{"formula": "ThPt5Sb", "sg": "R-3m", "xc": "r2SCAN", "formation energy [eV per atom]": -0.80}
{"formula": "AsLuSc", "sg": "#129", "xc": "PBE", "formation energy [eV per atom]": -0.97}
{"formula": "Fe3O10Ti3", "sg": "#8", "xc": "r²SCAN+U", "formation energy [eV per atom]": -2.56}
{"formula": "Br7Mn2W", "sg": "#12", "xc": "r²SCAN+U+rVV10", "formation energy [eV per atom]": -0.93}
{"formula": "B2CaO4", "sg": "#40", "case": "NM calculation", "experimental value": "B2CaO4 (Pbcn): formation enthalpy -2077 kJ/mol (298 K)", "xc": "PBE", "formation energy [eV per atom]": -2.67}
{"formula": "Hg3O2Cl2", "sg": "I213", "xc": "r2SCAN", "formation energy [eV per atom]": -0.50}
{"formula": "α-quartz O2Si", "experimental value": "formation enthalpy -911 kJ/mol (α-quartz, 298 K)", "xc": "PBE", "formation energy [eV per atom]": -2.77}
{"formula": "CrNaRb2S4", "sg": "#70", "xc": "r2SCAN", "formation energy [eV per atom]": -1.09}
{"formula": "Be2MgO3", "sg": "#29", "xc": "r2SCAN", "formation energy [eV per atom]": -2.91}
{"formula": "AlCMn3", "sg": "#221", "xc": "PBE", "formation energy [eV per atom]": -0.18}
{"formula": "Bi2Nb", "sg": "#140", "xc": "r2SCAN", "formation energy [eV per atom]": 0.09}
{"formula": "Ag2Se4W", "sg": "#82", "xc": "r²SCAN+rVV10", "formation energy [eV per atom]": -0.18}
{"formula": "BaO5Rb4Tl4", "sg": "#87", "xc": "r²SCAN+rVV10", "formation energy [eV per atom]": -1.18}
{"formula": "F4MoTl", "sg": "#71", "xc": "r2SCAN", "formation energy [eV per atom]": -2.42}
{"formula": "AgKO6V2", "sg": "#15", "xc": "r2SCAN", "formation energy [eV per atom]": -2.21}
{"formula": "Ba2HfZrO6", "sg": "R-3m", "xc": "r2SCAN", "formation energy [eV per atom]": -3.62}
{"formula": "RaMn2Bi2", "sg": "I4/mmm", "xc": "r2SCAN", "formation energy [eV per atom]": -0.51}
{"formula": "BrCl3CrRb2", "sg": "#41", "xc": "r²SCAN+U+rVV10", "formation energy [eV per atom]": -1.83}
{"formula": "C2GaKN4", "sg": "#12", "xc": "r2SCAN", "formation energy [eV per atom]": -0.25}
{"formula": "CuI3O9", "sg": "#148", "xc": "r²SCAN+rVV10", "formation energy [eV per atom]": -0.36}
{"formula": "PrRe4Si2", "sg": "#65", "xc": "PBE", "formation energy [eV per atom]": -0.41}
{"formula": "ordered Ga0.5Al0.5BO3", "sg": "#15", "xc": "r2SCAN", "formation energy [eV per atom]": -2.60}
{"formula": "GeS2", "sg": "#12", "experimental value": "GeS2 (phase not stated): formation enthalpy -125.4 kJ/mol (298 K)", "xc": "PBE", "formation energy [eV per atom]": -0.20}
{"formula": "Si3P4", "sg": "I-42m", "case": "no spin", "xc": "r2SCAN", "formation energy [eV per atom]": -0.15}